Simulation summary

| compound | symmetry | case | theory | remark | mean electron mass [electron masses] |
|---|---|---|---|---|---|
| ordered GaSe0.5S0.5 | P2/m | +1% uniaxial strain along [010] | AK13 | - | 0.48 |
| Ag2F5OP | Imm2 | - | hybrid DFT (HSE06) | - | 0.60 |
| BrCs2N3 | P4/mbm | - | PBEsol+D3(BJ) | - | 0.83 |
| BaF6Te | C2 | - | DFT-PBEsol | doubtful | 3.95 |